DFT results

Interstitial N next to a vacancy of Ti in TiSi (Pnma) was studied in r²SCAN (remark: not checked against measurements), where its ΔE_f relative to the most stable N site (Ti-rich limit set by E_f = 0 for a native defect) equals 5.32 eV, its ΔE_f relative to the most stable N site (Si-rich limit set by E_f = 0 for a native defect) equals 0.00 eV and its relative formation energy of N (most stable site = 0) at chemical potentials midway between the two limits equals 1.81 eV.

Within RPBE, a Va_Al-N_i pair in Al3Ti (No. 139) (vacancy at the 2b Wyckoff position of Al, Strukturbericht D0_22) (remark: not checked against measurements) is found to have a ΔE_f relative to the most stable N site (Al-rich limit set by E_f = 0 for a native defect) of 1.47 eV, a ΔE_f relative to the most stable N site (Ti-rich limit set by E_f = 0 for a native defect) of 0.87 eV and a relative formation energy of N (most stable site = 0) at chemical potentials midway between the two limits of 1.17 eV.